Calculated properties

With DD-r2SCAN, we obtain for Co on Hf's site in monoclinic HfO2 (P21/c) (net spin 3 μB at charge +2 and 2 μB at charge +1, in a metastable form at charge +2) (remark: the same atoms are lower as another defect; the spin is unsure; the host itself traps this carrier about as well) a charge-state transition level (+2/+1) referenced to the VBM of 0.64 eV and a charge-state transition level (+2/+1) under the CBM of 5.94 eV.
Calculations on the gas-phase reaction BH2(vinyl) → BH3 + C2H2 with transition-state theory on r2SCAN-D4//ωB97M-V (remark: not checked against measurements; the saddle lies below the separated products) yield a decadic logarithm of k∞ in s⁻¹ at a temperature of 200 °C of -7.8, a decadic logarithm of k∞ in s⁻¹ at a temperature of 300 °C of -3.6 and a decadic logarithm of k∞ in s⁻¹ at a temperature of 400 °C of -0.6.
Calculations on the third transition state in the aqueous cleavage of the Si-Sb bond of SiH2(OH)-SbH2 (a cluster model of antimony-doped silicon) by HF2⁻ (3 further explicit waters, etchant at 1 mol/L, associative path; at this point: H transfer) with ωB97M-V/SMD//B3LYP-D4 yield an IAO net charge q(Si) of the central atom of 1.44 e and an IAO charge on the leaving Sb of -0.24 e.
With DD-PBE0, we obtain for H interstitial in amorphous InGaZnO₄ (sample of 64 electron-trapping sites, Fermi energy at the conduction band edge) (remark: a learned potential made the glass) a share of sites most stable in charge state +1 of 91 % and a share of sites most stable in charge state -1 of 9 %.
With r2SCAN molecular dynamics, we obtain for the recoil ejection of SiH from the surface of α-cristobalite SiO2(101) with 4.9 Si-H per nm² (kick along the outward normal to the group SiH as a whole, which has 3 Si-O bonds to the surface and whose Si lies 1.35 Å below the highest atom, 1.63 nm² cell at 0 K, one trajectory after a recoil of 23.13 eV) a maximum slab-atom displacement d_max as the SiH clears the surface of 0.78 Å.
With DFT-r2SCAN, we obtain for an O atom (bonded to 3 Ga; 3.84 Å from the defect) at an O vacancy (charge 0; the missing O was bonded to 3 Ga; nearest metals Ga at 1.5 Å, Ga at 1.6 Å, Ga at 2.5 Å, Ga at 3.3 Å and Ga at 3.3 Å) in amorphous Ga₂O₃ (remark: such values missed their lab check; a learned potential made the glass) a ¹⁷O quadrupolar coupling constant C_Q of 6.08 MHz and a η_Q of 0.46.
With r2SCAN+rVV10, we obtain for TiN(111) with 1 ML NH on the next N sites and adsorbed C₂H₆ (molecularly adsorbed at 1.08 per nm²) (remark: an idealized termination) a net atoms-in-molecules (Bader) charge on the adsorbate of -0.01 e and an adsorbate-induced work-function shift, Δφ of 0.01 eV.
With PBE0-D3(BJ)//ωB97X-D3(BJ), we obtain for the gas-phase reaction Hf(CH3)2Cp2 + SiF(OH)(OSiH3)2 → Hf(OSiF(OSiH3)2)(CH3)2Cp + CpH (second reactant: a molecular model of a silanol beside a fluoride; surface modeled: silica) (remark: not checked against measurements) a Δ_rH(298 K) of -13.6 kJ mol⁻¹.